DFT results

Q: What does hybrid DFT (HSE06) give for the C_Si–Zn_Si pair in silicon-I (charge -1, spin 1/2, about Cs symmetry, nucleus: Si with 3 Si at 2.33 to 2.37 Å and 1 Zn at 2.51 Å, with the most spin, mean of 2 alike) (remark: the isotropic part lacks core polarization)?
A: The smallest-magnitude principal value of the ²⁹Si hyperfine tensor is -103 MHz, the median-magnitude eigenvalue of A(²⁹Si) is -105 MHz and the largest-magnitude principal component of A(²⁹Si) is -183 MHz.

Q: What does r2SCAN on HSE06 geometries give for the N_O–H_i pair in anatase titanium dioxide (space group I41/amd) (charge +1, spin 1/2, about Cs symmetry, nucleus: Ti with 5 O at 1.87 to 1.99 Å and 1 N at 2.07 Å, 2.07 Å from the atom with the most spin, mean of 2 alike) (remark: this charge is never the stable one; in a test radical the isotropic part was over 25% off the all-electron value)?
A: The A_iso(⁴⁷Ti) is 5.05 MHz and the dipolar hyperfine constant T for ⁴⁷Ti (A∥ = a_iso + 2T) is 0.22 MHz.

Q: What does DFT-PBEsol give for the polar o-phase of ZrO2 (Pca2_1) with Ge substituting 3.12% of the cations and 1.56% of the O sites left vacant without charge compensation (no applied stress, one SQS realization with cell contents Zr31GeO63) (remark: not checked against measurements)?
A: The a lattice parameter is 5.264 angstrom, the lattice parameter b is 5.044 angstrom and the c-axis lattice constant is 5.082 angstrom.

Q: What does HSE06 on r2SCAN geometries give for a Ga atom (bonded to 4 O; 3.53 Å from the defect) at an O vacancy (charge 0; the missing O was bonded to 1 In, 1 Ga and 2 Zn; nearest metals Ga at 1.7 Å, Zn at 1.7 Å, Zn at 1.9 Å, In at 2.8 Å and Ga at 3.5 Å) in amorphous In-Ga-Zn oxide (In:Ga:Zn = 1:3:6) (remark: such values missed their lab check; a learned potential made the glass)?
A: The ⁷¹Ga NMR quadrupolar coupling parameter C_Q is 21.6 MHz.

Q: What does a collision-limit estimate on ωB97M(2)//PBE0-D3(BJ) give for the gas-phase reaction B(vinyl)3 → B(vinyl)2 + vinyl (remark: not checked against measurements)?
A: The upper limit of log10 k∞ (k∞ in s⁻¹) at 200 °C is -31.2, the upper limit of log10 k∞ (k∞ in s⁻¹) at 300 °C is -22.2 and the upper limit of log10 k∞ (k∞ in s⁻¹) at 400 °C is -15.9.

Task: estimate the hybrid DFT (HSE06) result for the C_i defect in 4H-silicon carbide (space group P63mc) (4H stacking, Q = 0 e, electron spin 1, symmetry ≈ Cs) (remark: such values missed their lab check; not corrected for spin contamination; values under 150 MHz may be the supercell's).
Answer: ZFS parameter D (spin-spin only) 2273 MHz and magnitude of the zero-field splitting parameter E (spin-spin contribution only) 77 MHz

Task: estimate the LAK on r2SCAN geometries result for an O atom (bonded to 1 In and 3 Zn; 3.30 Å from the defect) at an O vacancy holding one H (charge +1; as H on metal; the missing O was bonded to 4 Zn; nearest metals Zn at 2.1 Å, Zn at 2.3 Å, Zn at 2.4 Å, Zn at 2.6 Å and Zn at 3.3 Å) in non-crystalline In–Ga–Zn oxide with [In]:[Ga]:[Zn] = 1:1:4 (remark: such values missed their lab check; a learned potential made the glass; includes a lasting rearrangement of the glass; the sign means little, as η is near 1).
Answer: ¹⁷O C_Q -1.87 MHz

Q: What does r2SCAN+rVV10 give for one Ir atom on free-standing monolayer 1T-TiS2 with two S vacancies, one in each face and as close as they can be (at the transition state for passing through)?
A: The sheet distortion energy (E_dist) is 1.46 eV.

Task: estimate the PBE0-D3(BJ) on r2SCAN+rVV10 geometries result for one N2 molecule in amorphous SiO2 (at one cell's lowest site, centred 3.06 Å from the nearest atom of the undisturbed glass, closest contact N to O 2.97 Å) (remark: not checked against measurements; a learned potential made the glass).
Answer: insertion energy (from the gas phase, negative when bound) -0.23 eV

Task: estimate the r2SCAN + dilute-defect thermodynamics result for Li vacancy in Al3Li (space group Pm-3m) (remark: not checked against measurements).
Answer: E_f,eff (low T, stoichiometric composition) 0.62 eV

Q: What does hybrid DFT (HSE06) give for the N_O–H_i pair in monoclinic hafnium oxide (minimum-energy configuration at every charge state) (remark: not checked against measurements)?
A: The ΔE_f (q = 0) at a hydrostatic volume change ΔV/V_0 = -1.5% is 22 meV, the ΔE_f (q = 0) at a hydrostatic volume change ΔV/V_0 = +1.5% is -33 meV, the formation enthalpy change of the defect in charge state 0 with -2% equibiaxial strain in the (001) plane is 198 meV, the formation enthalpy change of the defect in charge state 0 with +2% equibiaxial strain in the (001) plane is -161 meV, the change in defect formation energy at -1% strain under uniaxial stress along [100], charge state 0 is 8 meV and the change in defect formation energy at +1% strain under uniaxial stress along [100], charge state 0 is -11 meV.

Task: estimate the LAK on r2SCAN geometries result for an O atom (bonded to 2 In, 1 Ga and 1 Zn at 1.83 to 2.36 Å) in low-density a-InGaZnO4 model with ρ = 5.24 g·cm⁻³ (pristine, quenched model 3) (remark: such values missed their lab check; a learned potential made the glass).
Answer: ¹⁷O C_Q -2.20 MHz

Task: estimate the transition-state theory with Eckart tunneling on ωB97M-V//ωB97X-D3(BJ) result for the gas-phase silylation Hf(N(CH3)2)4 + SiH4 → Hf(N(CH3)2)3(SiH3) + HN(CH3)2 (remark: not checked against measurements).
Answer: log10(k_∞/cm³ molecule⁻¹ s⁻¹) at 100 °C -28.7, log10(k_∞/cm³ molecule⁻¹ s⁻¹) at 200 °C -25.4, log10(k_∞/cm³ molecule⁻¹ s⁻¹) at 300 °C -23.2 and log10(k_∞/cm³ molecule⁻¹ s⁻¹) at 400 °C -21.6

Task: estimate the DFT (r2SCAN) result for bcc-Mo(110)/Si/bcc-Mo(110) with an interfacial Si areal density of 12.5 nm⁻² (layers listed bottom to top, close-packed directions aligned) (remark: this method missed its lab check; an idealized interface; the parted faces rebuild; a lower structure may exist).
Answer: W_sep at the weakest cut 3.55 J m⁻²

Q: What does optB88-vdW//rev-vdW-DF2 give for the reaction Al(N(CH3)2)(CH3)* → Al(CH3)* + N(CH3)2* on Al/Sc-terminated Al3Sc(111) (remark: this method puts whole depositions too far uphill)?
A: The reaction energy with each species adsorbed separately is 0.39 eV.

Task: estimate the B2GP-PLYP-D3(BJ)//ωB97X-D3(BJ) result for the gas-phase ion-pair formation e⁻ + WCl3Br2 → WCl2Br2⁺ + Cl⁻ + e⁻ (remark: not checked against measurements).
Answer: E_th (thermochemical, 0 K) 7.11 eV

Q: What does DFT (r2SCAN) give for an O atom (bonded to 4 In; 3.04 Å from the defect) at an O vacancy holding one H (charge +1; as H on metal; the missing O was bonded to 3 In; nearest metals In at 2.3 Å, In at 2.7 Å, In at 2.8 Å, In at 2.8 Å and In at 3.6 Å) in amorphous In2O3 (remark: such values missed their lab check; a learned potential made the glass)?
A: The ¹⁷O C_Q is -1.33 MHz and the quadrupolar asymmetry is 0.42.

Task: estimate the PBE0-D3(BJ)//ωB97X-D3(BJ) result for the gas-phase dissociative ionization e⁻ + CH2C≡CH → CH2C⁺ + CH + 2 e⁻ (parent molecule: propargyl radical) (remark: not checked against measurements).
Answer: E_th (thermochemical, 0 K) 18.30 eV

Q: What does HISS give for oxygen interstitial (O_i) in a-In-Ga-Zn-O with In:Ga:Zn = 1:2:1 (at a site where it rests at charge 0 as a peroxide ion, with O bonded to Zn at 2.04 Å, Zn at 2.04 Å, Zn at 2.05 Å, and O bonded to Ga at 2.01 Å, In at 2.20 Å) (remark: a learned potential made the glass; not checked against measurements, and a related check on crystals missed; a single hole may be bound too weakly; one site in one model; includes a lasting rearrangement of the glass)?
A: The effective electron–electron correlation energy U is -0.86 eV.

Task: estimate the r2SCAN+rVV10 result for oxygen-deficient tetragonal ZrO2 (P42/nmc), 1.56% of O sites vacant with no charge compensation (constrained to polar-phase (111) (ε_biaxial = +2%), own most stable orientation, Zr32O63 per cell) (remark: not checked against measurements).
Answer: calculated energy band gap (counting any defect levels) 1.65 eV

Task: estimate the LAK on r2SCAN geometries result for an O atom (bonded to 2 In and 1 Ga; 3.64 Å from the defect) at interstitial H (charge -1; as a hydroxyl; nearest metals Zn at 2.5 Å, In at 2.6 Å, In at 2.6 Å, Ga at 2.7 Å and Zn at 2.9 Å) in non-crystalline In–Ga–Zn oxide with [In]:[Ga]:[Zn] = 5:1:6 (remark: such values missed their lab check; a learned potential made the glass; it may ionize in a larger cell; metals trap two of the electrons, and in HSE06 such forms are almost never as stable as charge +1).
Answer: ¹⁷O C_Q 4.31 MHz

Q: What does ωB97M-V//ωB97X-D3(BJ) give for the gas-phase dissociation SiPhF3⁺ → SiF3 + Ph⁺ (remark: not checked against measurements)?
A: The reaction energy for dissociation at 0 K is 3.41 eV.

Task: estimate the RPBE-D3//r2SCAN+rVV10 result for PH3 adsorbed on hydroxylated hexagonal La2O3(0001) with 10.0 OH per nm² (intact molecule, surface coverage 0.83 nm^-2) (remark: not checked against measurements; one of several forms of this termination; the surface is metastable, as it has a lower form; a bond of the surface opens).
Answer: electronic adsorption energy ΔE_ads, exothermic negative -0.34 eV

Task: estimate the DFT (r2SCAN) result for an O atom (bonded to 1 In and 2 Ga; 3.94 Å from the defect) at an O vacancy holding one H (charge +1; as H on metal; the missing O was bonded to 4 Ga; nearest metals Ga at 1.8 Å, Ga at 2.0 Å, Ga at 2.2 Å, Ga at 2.2 Å and Ga at 3.3 Å) in amorphous In-Ga oxide (In:Ga = 1:2) (remark: such values missed their lab check; a learned potential made the glass).
Answer: ¹⁷O C_Q 5.12 MHz and quadrupolar asymmetry 0.40

Q: What does rev-vdW-DF2//r2SCAN+rVV10 give for the reaction Al* + 3 F* + 3 HBr(g) → Al vacancy + AlBr3(g) + 3 HF(g) at a top Al atom (originally bonded to 4 F and 2 O) on amorphous AlOF (1.39 nm² supercell with the surface rebuilt) (remark: r2SCAN+rVV10 missed its lab check on which materials etch; one site of one small amorphous model)?
A: The overall reaction energy per atom removed is 5.40 eV.

Task: estimate the ωB97M-V//ωB97X-D3(BJ) result for dissociative electron attachment to gas-phase IrI4 yielding I⁻ and IrI3 (remark: not checked against measurements; a ground state's spin is unsure).
Answer: E_th (thermochemical, 0 K) -1.24 eV

Q: What does DD-PBE0 give for fluorine substituting for oxygen in amorphous indium gallium oxide with In:Ga = 2:1 (O site initially coordinated by four In (2.16, 2.17, 2.25, 2.30 Å), Fermi level at the CBM, chemical potentials from ½F2 and ½O2) (remark: a learned potential made the glass; not checked against measurements; one site in one model; may include the glass's own relaxation; includes a lasting rearrangement of the glass)?
A: The defect formation energy, q = -1 is 1.12 eV.

Task: estimate the hybrid DFT (HSE06) result for a Si dangling bond (backed by two Si and one O) with P in place of the Si near the interface of Al2O3 on Si(001) (distance from interface 1 0.6 Å, within Si, upper (001) face adjoining Al2O3) (remark: one site in one model).
Answer: total spin magnetic moment (q = +1) 1 μB, distance from the P atom to its nearest bonded neighbor, O, in the +1 charge state 1.592 angstrom, intrinsic atomic orbital (IAO) partial charge of P in charge state +1 0.64 e and largest Hirshfeld-projected spin on any one atom, an P atom, charge state +1 0.48 μB

Q: What does DFT-PBEsol give for Ta- and N-doped o-ZrO2 (Pca2₁), Ta on 3.12% of cation sites and N on 1.56% of anion sites (no applied stress, one SQS realization with cell contents Zr31TaO63N) (remark: not checked against measurements)?
A: The B_VRH is 209 GPa and the shear modulus (Voigt–Reuss–Hill average) is 104 GPa.

Task: estimate the DFT (r2SCAN) result for wurtzite AlN with Be on 12.5% of the cation sites and Ti on 12.5% of the cation sites (stress-free, one quasi-random Al36Be6Ti6N48 cell) (remark: not checked against measurements).
Answer: a lattice parameter 3.114 angstrom and c-axis lattice constant 4.904 angstrom

Q: What does ωB97M-V//ωB97X-D3(BJ) give for gaseous LuI (name: lutetium monoiodide) (remark: not checked against measurements; includes a large, rough spin-orbit shift; more diffuse functions might bind the anion more)?
A: The adiabatic electron affinity EA_ad is 0.30 eV.

Task: estimate the ωB97X-D3(BJ) result for gaseous WOCl2.
Answer: permanent dipole moment 0.63 D